Computed values

Compound, Symmetry, Case, Method, Result, experiment
rhombohedral Ba2ZnTeO6, "R-3m, rhombohedral", -, r²SCAN+rVV10, volumetric mass density 6.72 g/cm^3; decomposition energy ΔEd (compound minus competing phases) 6 meV per atom; cohesive energy per atom 4.85 eV atom⁻¹, -
PbUO4, Pbcm, -, HSE06+D3, theoretical band gap 3.1 eV, -
monoclinic Fe4CoSb2Te2, "Cm, monoclinic", -, r2SCAN, volumetric mass density 7.35 g/cm^3; decomposition energy ΔEd (compound minus competing phases) 133 meV per atom; cohesive energy per atom 3.66 eV atom⁻¹; D(EF) 0.21 per eV per atom, -
rhombohedral Co9Sn4Ge7, "R-3m, rhombohedral", -, r2SCAN, volume 16 Å^3/atom, -
cubic Sr6ThO8, "Fm-3m, cubic", -, r2SCAN, volumetric mass density 5.30 g/cm^3; decomposition energy ΔEd (compound minus competing phases) 71 meV per atom; cohesive energy per atom 5.78 eV atom⁻¹, -
tetragonal MgPt2Al2, "I4/mmm, tetragonal", "(001) face, sites: 1", "RPA, on RPBE's structures", CO adsorption energy (RPA) -0.88 eV, -
monoclinic Al2O3, "Pm, monoclinic", -, r2SCAN, volumetric mass density 3.42 g/cm^3; decomposition energy ΔEd (compound minus competing phases) 70 meV per atom; cohesive energy per atom 6.38 eV atom⁻¹, "Al2O3 (phase not stated): density 3.97 g/cm³ (298 K, fiber), cohesive energy 3077 kJ/mol (298 K, atomisation enthalpy at 25 C, from thermochemical cycle)"
orthorhombic Ca2CoFeO5, "Ima2, orthorhombic", -, r2SCAN, highest magnetic moment on any atom 3.70 μ_B; saturation magnetisation μ_0M_s 0.00 T; magnetic energy difference ΔE = E_other − EFM (lowest-energy other order) -194 meV per magnetic atom, -
MgPt4Sn7, I-42m, (111) surface, PBEsol, specific surface energy 0.8 J/m², -
Ta8SbS, P4mm, -, r2SCAN, shear modulus 65 GPa; Young's modulus E 169 GPa, -
ThMo2O8, P4/nnc, (101) surface, r2SCAN, specific surface energy 0.3 J/m², -
tetragonal BaWS4, "I41/a, tetragonal", -, HSE06, theoretical minimum vertical gap between the valence and conduction bands 2.40 eV, -
hexagonal Y2AgAlO5, "P-6m2, hexagonal", -, HSE06, theoretical minimum vertical gap between the valence and conduction bands 4.74 eV, -
o-SiP2, "Pnma, orthorhombic", -, r2SCAN, shear modulus 19 GPa; Young's modulus E 45 GPa, -
orthorhombic BiHf5Si5BO24, "Imm2, orthorhombic", -, r²SCAN+rVV10, volumetric mass density 7.13 g/cm^3; decomposition energy ΔEd (compound minus competing phases) 46 meV per atom; cohesive energy per atom 6.90 eV atom⁻¹, -
rhombohedral Ag3InF6, "R3, rhombohedral", -, HSE06, theoretical minimum vertical gap between the valence and conduction bands 2.63 eV, -
cubic PtGeSi, "F-43m, cubic", -, r2SCAN, shear modulus 14 GPa; Young's modulus E 42 GPa, -
orthorhombic AlAsO4, "C2221, orthorhombic", -, r2SCAN, volumetric mass density 3.03 g/cm^3; decomposition energy ΔEd (compound minus competing phases) 12 meV per atom; cohesive energy per atom 5.13 eV atom⁻¹, "AlAsO4 (trigonal, P3121): density 3.359 g/cm³"
tetragonal CuInI4, "I-4, tetragonal", -, HSE06, theoretical minimum vertical gap between the valence and conduction bands 2.78 eV; theoretical E_gap with SO coupling 2.55 eV; volumetric mass density 4.40 g/cm^3; decomposition energy ΔEd (compound minus competing phases) -28 meV per atom, -
orthorhombic LiRh2O4, "Pmn21, orthorhombic", (011) face, r2SCAN, specific surface energy 1.2 J/m², -
Sr4Al6WO16, I-43m, -, r2SCAN, shear modulus 45 GPa; Young's modulus E 116 GPa, -
BaPbS2, P21/c, (001) surface, r2SCAN, specific surface energy 0.3 J/m², -
monoclinic Hf4MoC5, "C2/m, monoclinic", -, r2SCAN, volumetric mass density 12.07 g/cm^3; decomposition energy ΔEd (compound minus competing phases) 60 meV per atom; cohesive energy per atom 7.76 eV atom⁻¹; D(EF) 0.27 per eV per atom, -
Ba4Ag3Si20 clathrate, -, -, r2SCAN, mean E_vac for a set of vacancies 1.88 eV, -